First-principles data

Compound & Space group & Case & Theory & Remark & Result \\
\hline
MgHgI2 & - & (11-20) film, about 8 Å thick (on the ordered crystal's own axes), with Br for the outermost I & LDA & - & conduction band minimum below the vacuum level 3.43 eV \\
BaTiS₄ (001) & C2/c, #15 & 11.1 Å film & PET-MAD-S 1.6+D3(BJ) (machine-learned potential) & - & surface energy σ 0.42 J m⁻² \\
Cs₂AgCuO₄ (010) & Amm2, #38 & 7.8 Å film & r2SCAN+rVV10 & - & computed E_g 0.96 eV \\
La2Ir3CuAl4 & C222 & neutral Cu-on-La antisite, 30-atom cell & HISS & - & density of states within about 0.4 eV of the Fermi energy 0.460 states/eV per atom \\
Rb₂Mn₃O₄ & P1̄, #2 & zinc atom occupying a manganese lattice site (site 2 of 2), 1 in 12 & r²SCAN & not the ground state & substitution energy 0.33 eV \\
Zr₅Fe₄Co (110) & P4/mmm, #123 & 4.4 Å film & r2SCAN+rVV10 & - & density of states within about 0.2 eV of the Fermi energy 1.002 states/eV per atom; spin polarisation of the electronic states near the Fermi level -41.00 %; largest single-site spin moment (m_max) 2.503 μB \\
Ta2FeB2 & P4/mbm & neutral B vacancy, 30-atom cell, from the pure elements & r²SCAN & doubtful: it includes the strain energy of another functional's geometry & energy of formation 2.98 eV \\
Hf₄CoAg (110) & P4/mmm, #123 & 4.5 Å film & r²SCAN & - & magnetic moment 0.25 μB per atom \\
TiRhP & F-43m & - & r²SCAN & - & bulk modulus B 185 GPa \\
CaFeNiAs₂ & I4̄m2, #119 & - & WC & not the ground state & density of states within about 0.2 eV of the Fermi energy 0.647 states/eV per atom; spin polarisation of the electronic states near the Fermi level -15.33 %; largest single-site spin moment (m_max) 1.990 μB \\
BiSeBr & - & antimony atom occupying a selenium lattice site in a sheet, 1 in 12 & HISS & doubtful & conduction band minimum below the vacuum level 6.13 eV \\
MgYPt₂ & P4/mmm, #123 & - & r²SCAN & doubtful: it relaxed to a cell whose proportions differ from the given one's by over 8% & lowest Γ-point phonon frequency excluding acoustic modes (imaginary reported as negative) 81.65 1/cm \\
Co₅Ni₂Ge₄ & P3m1, #156 & neutral antisite cobalt on the nickel sublattice (14-fold site), 33-atom cell & PBEsol & - & density of states within about 0.4 eV of the Fermi energy 0.968 states/eV per atom; spin polarisation of the electronic states near the Fermi level -28.11 %; M_tot per cell 8.014 μB; largest single-site spin moment (m_max) 1.104 μB \\
MgZrRhIn & F-43m & neutral Zr vacancy, 32-atom cell, from the pure elements & r2SCAN+rVV10 & doubtful: it includes the strain energy of another functional's geometry & energy of formation 0.49 eV \\
GaAlSe3 & Cmc21 & sheet, 1 layer & r2SCAN+D3(BJ) & - & conduction band minimum below the vacuum level 3.91 eV \\
ordered Mg₀.₅Zn₀.₅Ga₃ & P4/mmm, #123 & neutral gallium vacancy (next to 8 Ga and 4 Mg), 32-atom cell & AM05 & - & density of states within about 0.4 eV of the Fermi energy 0.372 states/eV per atom \\
RhSbSe4 & C2/m & sheet, 2 layers & r2SCAN+D3(BJ) & - & cleavage energy 0.39 J m⁻² \\
MgPbSnS₃ (112̄0) & P3m1, #156 & 5.9 Å film & HISS & - & computed minimum direct energy gap 0.921 eV \\
CaRhIrSn2 & P4/nmm & (100) surface, 4.4 Å film & PBEsol & - & surface energy σ 1.03 J m⁻² \\
HfPt₂Au (110) & P4/mmm, #123 & 4.9 Å film & r²SCAN & - & mean distance to the closest neighbouring atom 2.688 Å; geometric slab thickness excluding atomic radii 2.932 Å; shortest interatomic contact 2.630 Å \\
Y2PdAs2 & P63mc & (10-10) surface, 7.4 Å film & PBEsol & - & surface energy σ 1.56 J m⁻² \\
Rh₂CuAl₃ (110) & P4/mmm, #123 & 8.3 Å film & HISS & - & work function Φ 4.74 eV \\
Ag₃Cu₄ & Cm, #8 & - & EAM (force field) & - & Voigt–Reuss–Hill shear modulus 35.62 GPa; E_VRH 97.90 GPa; Hill-averaged Poisson ratio 0.374; longitudinal sound velocity v_l (polycrystalline) 4.284 km s⁻¹; polycrystalline transverse sound velocity 1.921 km s⁻¹; elastic Debye temperature θ_D 266.4 K \\
Mo2S2SeTe & Pm & sheet, 1 layer & r2SCAN+D3(BJ) & - & mean distance to the closest neighbouring atom 2.471 Å; thickness between the outermost atoms 3.523 Å; lattice parameter a 3.294 Å; unit cell dimension b 5.678 Å \\
Be₂SnSiAs₄ & I4̄, #82 & - & GW (G₀W₀@r2SCAN) & - & computed largest eigenvalue gap in the neighborhood of the Fermi level 1.379 eV; computed energy of the lowest unoccupied state relative to the highest occupied state 1.379 eV \\
TaMnNi₃Rh₃ & Amm2, #38 & - & PBEsol+SOC & - & magnetic moment 0.54 μB per atom \\
CaF₂ (311) & Fm3̄m, #225 & 21.2 Å film & vdW-DF3-opt2 & - & conduction band minimum below the vacuum level 2.02 eV \\
SnGe₃Se₃Te (112̄0) & R3m, #160 & 4.0 Å film & HSE06 & - & computed minimum direct energy gap 1.525 eV \\
Ti₃Ta & Imm2, #44 & - & PET-OMAD-S (machine-learned potential) & doubtful: it relaxed to a cell whose proportions differ from the given one's by over 8% & atomic volume 17.0 Å³/atom \\
Zr₃Ir & I4̄2m, #121 & - & HISS & - & density of states within about 0.4 eV of the Fermi energy 0.829 states/eV per atom \\
TiRuO₃ & P2₁/m, #11 & - & PBEsol & - & lowest Γ-point phonon frequency excluding acoustic modes (imaginary reported as negative) 90.17 1/cm \\
Pb2SnSTe2 & P-3m1 & (11-20) surface, 6.6 Å film & SG4 & doubtful: it includes the strain energy of another functional's geometry & surface energy σ 0.51 J m⁻² \\